{"compound": "tetragonal Cd4PbS5", "space_group": "I4/mmm", "method": "r2SCAN+SOC", "E_f [eV per atom]": -0.67}
{"compound": "orthorhombic RbNa2AgSO", "space_group": "Pmn2_1", "method": "r2SCAN+D3(BJ)", "remark": "doubtful: it includes the strain energy of another functional's geometry", "enthalpy of mixing ΔH_mix from the Pnnm end members RbNa2AgO2 and RbNa2AgS2 [meV atom⁻¹]": 25.54}
{"compound": "tetragonal CaPtGa6", "space_group": "P4/mmm", "method": "MS1", "D(E) averaged from about 0.2 eV below to about 0.2 eV above EF [states/eV per atom]": 0.289}
{"compound": "orthorhombic WRuPtPd", "space_group": "Pmmm", "method": "r²SCAN", "mean atomic volume [Å³/atom]": 14.7}